Calculated properties

## TaCo2Al in P4/mmm, No. 123
r²SCAN results
volume: 13 Å³ per atom